formula; symmetry; theory; remark; result
PrCuSn; P63/mmc, No. 194; r²SCAN; -; B_0 74 GPa
Na2SnTeO6; P-31c, No. 163; r²SCAN; -; E(VB) − E(VB−1) 0.00 eV
anti-ThCr2Si2-type Er2BiO2; -; r²SCAN; 4f levels left out; calculated electronic band gap 0.0 eV
Sc3CAs; Cmcm, No. 63; r²SCAN; metallic, and in good metals electrons carry most of the heat; "bulk-to-shear modulus ratio 1.46; longitudinal speed of sound 6.97 km s⁻¹; transverse sound velocity 4.17 km s⁻¹; average elastic wave velocity v_m 4.61 km s⁻¹; θ_Debye 531 K; minimal lattice thermal conductivity (k_min) 1.3 W/m·K"
Sr2Ag4Sn3Ge; P-4m2, No. 115; r²SCAN; -; "magnitude of the Ge quadrupole coupling constant 40.3 MHz; highest nuclear quadrupole resonance frequency of germanium 6.72 MHz"
Ba4LaMg5; P4/mmm, No. 123; r²SCAN; -; magnetic moment at the La site 0.12 μB
Co3PdPt4; Cmmm, No. 65; r²SCAN; -; "spontaneous magnetization 0.85 T; DOS spin polarization at E_F -46 %"
Ca2Pt4CuAs3; P-4m2, No. 115; r²SCAN; -; "Re(ε) at 633 nm 0.74; optical dielectric constant (imaginary part, 633 nm) 15"